Simulation summary

## (12-33) trigonal Cs14O7Rb4 surface in P-3
r2SCAN+rVV10 results
surface energy: 0.15 J/m²

## (100) cubic Os2ScTi surface in Fm-3m
DFT (PBEsol) results
surface energy: 2.97 J/m²

## (100) orthorhombic AlCRe2Y surface in Cmcm
r2SCAN meta-GGA results
surface energy: 2.14 J/m²

## (100) orthorhombic CsO3V surface in Pbcm
r2SCAN meta-GGA results
surface energy: 0.27 J/m²